Computed values

polar orthorhombic (Pca21) ZrO2 with Tb on 6.25% of the cation sites and compensating vacancies on 1.56% of the O sites, stress-free, one quasi-random Zr30Tb2O63 cell, uniform polarization reversal with oxygen crossing the cation planes, through Pbcm by DFT (PBEsol) (remark: not checked against measurements) => energy barrier for polarization reversal 146.3 meV per formula unit, energy of the polarization-reversed state with respect to the starting state, for a fixed dopant arrangement 13.6 meV per formula unit, half the switched polarization along c 67.2 μC/cm²
polar orthorhombic (Pca21) ZrO2 with La on 6.25% of the cation sites and Nb on 6.25% of the cation sites, (001) film at 0% biaxial strain, one quasi-random Zr28La2Nb2O64 cell, uniform polarization reversal with oxygen crossing the cation planes, through Pbcm by r²SCAN+rVV10 (remark: not checked against measurements) => energy barrier for polarization reversal 120.6 meV per formula unit, energy of the polarization-reversed state with respect to the starting state, for a fixed dopant arrangement 1.2 meV per formula unit, half the switched polarization along c 67.8 μC/cm²
wurtzite ZnO with Cd on 25% of the cation sites, (0001) film at +2% biaxial strain, one quasi-random Zn36Cd12O48 cell, uniform polarization reversal through the layered hexagonal structure by HSE06 on r²SCAN+rVV10 geometries (remark: not checked against measurements) => energy barrier for polarization reversal 174.4 meV per formula unit
polar Pca2₁ ZrO$_{2}$ containing Zn on 3.12% of cation sites together with compensating O-site vacancies on 1.56% of O sites, (111) epitaxial film, -2% biaxial strain, alloy modeled by one Zr$_{31}$ZnO$_{63}$ SQS, polarization reversal of 32 formula units along the lowest path found without constraints by DFT (LDA) (remark: not checked against measurements) => energy barrier for polarization reversal 15.1 meV per formula unit
polar orthorhombic (Pca21) HfO2 with Al on 6.25% of the cation sites and Ta on 6.25% of the cation sites, (001) film at 0% biaxial strain, one quasi-random Hf28Al2Ta2O64 cell, uniform polarization reversal with oxygen crossing the cation planes, through Pbcm by DFT (r2SCAN) (remark: not checked against measurements) => energy barrier for polarization reversal 181.0 meV per formula unit, energy of the polarization-reversed state with respect to the starting state, for a fixed dopant arrangement 2.8 meV per formula unit, half the switched polarization along c 76.0 μC/cm²
wurtzite-structure AlN containing 16.7 at.% gallium and 16.7 at.% yttrium relative to total cations, zero stress, one Al$_{32}$Ga$_{8}$Y$_{8}$N$_{48}$ SQS supercell, coherent switching path through the planar layered-hexagonal structure by DFT (r2SCAN) (remark: not checked against measurements) => energy barrier for polarization reversal 270.3 meV per formula unit, energy of the polarization-reversed state with respect to the starting state, for a fixed dopant arrangement 1.6 meV per formula unit
wurtzite-structure GaN containing 16.7 at.% magnesium and 16.7 at.% zirconium relative to total cations, (0001) epitaxial film, 0% biaxial strain, alloy modeled by one Ga$_{32}$Mg$_{8}$Zr$_{8}$N$_{48}$ SQS, polarization reversal of 48 formula units along the lowest path found without constraints by r²SCAN+rVV10 (remark: not checked against measurements) => energy barrier for polarization reversal 90.4 meV per formula unit
polar Pca2₁ Hf$_{0.25}$Zr$_{0.75}$O$_{2}$ containing La on 6.25% of cation sites together with compensating O-site vacancies on 1.56% of O sites, no applied stress, one quasirandom Zr$_{23}$Hf$_{7}$La$_{2}$O$_{63}$ supercell, single-domain homogeneous reversal by way of the T phase (P4_2/nmc) by DFT (PBEsol) (remark: not checked against measurements) => energy barrier for polarization reversal 48.6 meV per formula unit, energy of the polarization-reversed state with respect to the starting state, for a fixed dopant arrangement 36.9 meV per formula unit, half the switched polarization along c 47.3 μC/cm²
polar orthorhombic (Pca21) HfO$_{2}$ with Ti on 12.5% of the cation sites, ε = +2% (biaxial), (111) film, Hf$_{28}$Ti$_{4}$O$_{64}$ SQS supercell, uniform P reversal, spacer and polar layers trading places by DFT (LDA) (remark: not checked against measurements) => energy barrier for polarization reversal 63.4 meV per formula unit, energy of the polarization-reversed state with respect to the starting state, for a fixed dopant arrangement -1.3 meV per formula unit, half the switched polarization along c 49.0 μC/cm²
wurtzite GaN with Gd on 33.3% of the cation sites, (0001) film at +2% biaxial strain, one quasi-random Ga32Gd16N48 cell, lowest unconstrained path found for polarization reversal in 48 formula units by r²SCAN+rVV10 (remark: not checked against measurements) => energy barrier for polarization reversal 49.7 meV per formula unit
polar orthorhombic Hf$_{0.5}$Zr$_{0.5}$O$_{2}$ (space group Pca2_1) with 6.25% of the cations replaced by Y and 6.25% by Ta, ε = -2% (biaxial), (001) film, Hf$_{14}$Zr$_{14}$Y$_{2}$Ta$_{2}$O$_{64}$ SQS supercell, uniform P reversal along the tetragonal-mediated path by HSE06 on r²SCAN+rVV10 geometries (remark: not checked against measurements) => energy barrier for polarization reversal 49.5 meV per formula unit
polar orthorhombic (Pca21) HfO2 with Sc on 6.25% of the cation sites and compensating vacancies on 1.56% of the O sites, (111) film at -1% biaxial strain, one quasi-random Hf30Sc2O63 cell, uniform polarization reversal through the tetragonal structure by DFT (PBEsol) (remark: not checked against measurements) => energy barrier for polarization reversal 60.2 meV per formula unit, energy of the polarization-reversed state with respect to the starting state, for a fixed dopant arrangement 4.1 meV per formula unit, half the switched polarization along c 52.5 μC/cm²